DFT results

[hybrid DFT (HSE06)] CsHg₅Cl₁₁ (11-1) [C2/m, #12], terminated by half a plane of CsCl₂ over Cl, from the bulk band edges: electron affinity = 3.60 eV
[DFT (r2SCAN)] GeB₃ (011) [Imma, #74], terminated by 2 B over GeB₃, from the bulk band edges: electron affinity = 4.30 eV
[hybrid DFT (HSE06)] spinel tin(IV) nitride (100) [Fd-3m, #227], terminated by half a plane of Sn over 2 N, from the bulk band edges: electron affinity = 4.57 eV
[hybrid DFT (HSE06)] GeAs2O7 [P-1], (010) surface, ending in half a plane of Ge over O, from the bulk band edges: electron affinity = 5.24 eV
[DFT (r2SCAN)] Zr(C₂O₄)(OH)₂ (10-1) [C2/c, #15], terminated by O over H, from the bulk band edges: electron affinity = 3.49 eV
[hybrid DFT (HSE06)] baddeleyite-type niobium oxynitride (001) [P2₁/c, #14], terminated by N over O, from the bulk band edges: electron affinity = 4.92 eV
[hybrid DFT (HSE06)] skutterudite iridium triarsenide (310), terminated by As over 2 As and 2 As, from the bulk band edges: electron affinity = 3.88 eV
[hybrid DFT (HSE06)] Na₂BaMg(PO₄)₂ (10-10) [P-3, #147], terminated by half a plane of BaMg over O, from the bulk band edges: electron affinity = -1.23 eV
[hybrid DFT (HSE06)] AgSbSe₂F₆ (100) [C2/c, #15], terminated by Se over F, from the bulk band edges: electron affinity = 3.70 eV
[DFT (r2SCAN)] Pb₂Ti₄O₉F₂ (10-1) [C2/m, #12], terminated by Pb over O, from the bulk band edges: electron affinity = 3.26 eV
[hybrid DFT (HSE06)] CaReO₄Cl·2H₂O (001) [Cmcm, #63], terminated by O over CaReO₂Cl, from the bulk band edges: electron affinity = 3.47 eV
[r²SCAN+rVV10] CaAl2Si2-type BaMg₂As₂ (0001) [P-3m1, #164], terminated by Mg over As, from the bulk band edges: electron affinity = 2.70 eV